compound & symmetry & case & method & remark & result \\
\hline
MoSi₂ & I4/mmm, No. 139 & isolated 2.94 nm thick (110) slab, 13 atomic layers, with 5.6 N atoms/nm² adsorbed in an ordered layer on the top face, 300 K, current along [1-1-1], by projection on atomic spheres & DFT (r2SCAN) & - & G_layer/G_total (ballistic, layer 12 from the top, Mo/Si) 6.2 %; G_layer/G_total (ballistic, layer 13 from the top, Mo/Si) 31.3 % \\
amorphous oxide of Ga and Zn in the atomic ratio 1:2 & - & O atom (neighbours Zn at 1.96 Å (which has 4 O), Zn at 2.00 Å (4 O), Zn at 2.01 Å (4 O), Zn at 2.03 Å (5 O)), defect-free, quenched sample 7, 1 eV broadening, energy scale calibrated to ZnO's measured peak & r²SCAN with half a core hole & such values missed their lab check; a learned potential made the glass & leading-edge position of the O K-edge XAS at σ_abs = 0.25 Mb 531.75 eV; centre of gravity of the oxygen K-edge X-ray absorption spectrum over 528–548 eV 538.91 eV; O K-edge NEXAFS peak position (1st of 4) 534.4 eV; energy of the 2nd of 4 peaks in the O K-edge XANES 535.8 eV; O K-edge absorption peak energy (3rd of 4 peaks) 539.7 eV; O K-edge XANES peak energy (peak 4 of 4) 542.6 eV \\
wurtzite GaN & P63mc & Fe on Ga's site next to interstitial Be, charge +2, spin 5/2, about Cs symmetry & hybrid DFT (HSE06) & - & total beryllium spin population 0.02 electrons; total iron spin population 4.14 electrons; total gallium spin population 0.10 electrons; total nitrogen spin population 0.74 electrons \\
clean (110) surface of GaAs & - & F atom (bonded to As of the surface) of reacted F2 (split into F (on As) and F (on Ga)), coverage 0.74 per nm² & r²SCAN+rVV10 & other products may be lower & interatomic distance of the F-As bond (adsorbate to substrate) 1.77 angstrom; vertical distance above the highest heavy atom of the adsorbate-free surface 0.9 angstrom \\
F-substituted anatase TiO₂(001), with 5.5 O/nm² of the initially bare surface replaced by 2 F per O & - & reaction O(surface) + F2(g) → 2 F(surface) + 1/2 O2(g), 1.28 nm² cell & r²SCAN+rVV10 & not checked against measurements; the starting surface has a lower form & average reaction energy from zero to this coverage -5.21 eV \\
Zn₂SnO₄ (P₄₁₂₂) with 25% of the Sn sites occupied by Hf (3.1×10²¹ cm⁻³) & - & periodic array of neutral dopants, at the undoped r2SCAN lattice, no spin-orbit coupling & DFT (r2SCAN) & not checked against measurements & free carriers per dopant in the host bands 0.00 \\
Ga vacancy near the interface between Al₂SiO₅ and GaN(0001) & - & 6.1 Å into the GaN from interface 1, the Ga face, (0001), of GaN against Al2SiO5, at a site bonded to 4 N & DFT (r2SCAN) & one site in one model; a broken-symmetry spin state; the same calculation in HSE06 missed its lab check & U_eff = E(q+1) + E(q−1) − 2E(q) at q = 0 0.87 eV \\
reaction SiN(CH3)2* → N(CH3)2* + Si* on Ru/Si-terminated CsCl-type RuSi(110) precovered with 14.4 Si per nm² & - & 0.97 nm² cell & RPBE//rev-vdW-DF2 & not checked against measurements; the surface itself rearranges; an adsorbed state may be short-lived & surface reaction energy ΔE, each adsorbate in its own cell -0.10 eV \\
metathesis reaction RhF₆ + AlI₃ → RhF₅I + AlFI₂ in the gas phase & - & - & r²SCAN-D4 on a saddle from the learned potential OrbMol-v2 & not checked against measurements; DFT didn't confirm this saddle & transition-state electronic energy relative to the separated reactants (quartet path, step 2 of 2) -291.2 kJ/mol \\
dimerized Si(100) (2×1) with a monolayer of H, one on each dimer atom & - & Cl atom (bonded to Ta; Cl-Ta 2.32 Å; one of 4 alike) of intact adsorbed TaCl5, coverage 0.85 per nm² & PBEsol ΔSCF on r²SCAN+rVV10 geometries & not checked against measurements & Cl 2p3/2 binding energy shift with respect to the mean Cl bonded to Ta in the free TaCl₅ molecule (5 atoms) -2.16 eV \\
amorphous 10:1:1 indium-gallium-zinc oxide & - & O atom (bonded to 3 In at 2.07 to 2.12 Å) (the lower in coupling of 2 such), defect-free, quenched sample 6 & LAK on r²SCAN geometries & such values missed their lab check; a learned potential made the glass; the sign means little, as η is near 1 & ¹⁷O NMR quadrupolar coupling parameter C_Q -4.67 MHz \\
Ir & Fm3̄m, No. 225 & isolated [111] wire in vacuum, 1.52 nm in diameter,, 85 atoms per repeat & RPBE on rescaled r²SCAN geometries & this method missed its lab check on elements' work functions & WF 4.77 eV \\
ordered Hf₀.₅Zr₀.₅O₂ & Pc, No. 7 & La_Zr-W_Hf complex, polar orthorhombic phase, Hf and Zr in alternate (001) planes, charge -1, spin 1, about C1 symmetry & r²SCAN on HSE06 geometries & - & total hafnium spin population 0.03 electrons; total lanthanum spin population 0.01 electrons; total oxygen spin population 0.44 electrons; total tungsten spin population 1.45 electrons; total zirconium spin population 0.07 electrons \\
the reaction Si3H8* → SiH3SiH2* + SiH3* on Si-terminated PtSi(011) (axes b < a < c) precovered with 15.8 Si per nm² & - & 1.58 nm² cell & RPBE//rev-vdW-DF2 & the search may have missed a lower arrangement of the layer; the clean surface was searched harder than the layer & ETS(covered) − ETS(clean), both relative to the gas phase 0.32 eV \\
gaseous BMe2(acac) & - & name: (acetylacetonato)dimethylborane & binary-encounter-Bethe (BEB) theory on G0W0 levels//ωB97X-D3(BJ) & this method missed its lab check & maximum total EI cross section 24.0 Å² \\
oxygen interstitial (O_i) in low-density amorphous InGaZnO₄, density 5.53 g/cc & - & mean over sites & DFT (r2SCAN) & a learned potential made the glass; not checked against measurements; it may sooner change its charge at some sites; a lower hop is often missed & lowest single-hop barrier (charge -2, the spare oxide ion moves on) 0.96 eV \\